DFT results

optPBE-vdW run on Bi₂Zr₂ZnMg (Imma) finished: N(E) within ~0.4 eV of EF = 0.496 states/eV per atom, formation energy referenced to the P4/nmm phases of MgZrBi and ZnZrBi = 7.140 meV per atom
GGA-PBEsol run on Sn₃Co₆V₂Ti (Immm), under 16 GPa pressure finished: N(E) within ~0.4 eV of EF = 0.971 states/eV per atom, degree of spin polarisation around EF = 5.12 %, maximum spin magnetic moment on a single atom = 0.961 μB